crystal	system	functional	remark	result
gas-phase electron-impact dissociative ionization e + W(NH2)3 → W(NH2)2⁺ + NH2 + 2e	-	B2GP-PLYP-D3(BJ)//ωB97X-D3(BJ)	not checked against measurements	0 K thermochemical limit for the reaction 10.61 eV
amorphous TiO2 with 4.1 OH per 100 Å² of surface	acetylacetone (enol) adsorbed, 1.46 nm² cell	transition-state theory on HSE06-D3(BJ)//r2SCAN+rVV10	not checked against measurements; one patch of a glass that a learned potential made	activation energy of non-dissociative desorption at 250 °C (Arrhenius) 1.09 eV; log10[k_des,mol (s⁻¹)] at 150 °C 5.5; log10[k_des,mol (s⁻¹)] at 250 °C 8.0; log10[k_des,mol (s⁻¹)] at 350 °C 9.7; log10[k_des,mol (s⁻¹)] at 450 °C 10.8
low-density a-InGaZnO4 (ρ = 5.24 g/cm³)	Zn atom (bonded to 5 O at 2.01 to 2.13 Å), defect-free, quenched sample 4	HSE06 on r2SCAN geometries	such values missed their lab check; a learned potential made the glass	nuclear quadrupole coupling constant C_Q of ⁶⁷Zn 22.7 MHz
gas-phase dissociative electron attachment e⁻ + Si(iPr)F3 → Si(iPr)F2⁻ + F	-	CCSD(T)//ωB97X-D3(BJ)	not checked against measurements	0 K thermochemical limit for the reaction 5.37 eV